Calculated properties

crystal	space group	functional	result
Mg2Pb3S3Se2	R-3m	HSE06	frequency of the lowest Γ-point optical mode (negative values denote imaginary frequencies) 34.16 1/cm
Cs2PbClI5	I4mm	r²SCAN	density of electronic states g(E) within roughly 0.4 eV on either side of the Fermi level 0.556 states/eV per atom; maximum phonon frequency at Γ (simulation cell) 219.1 1/cm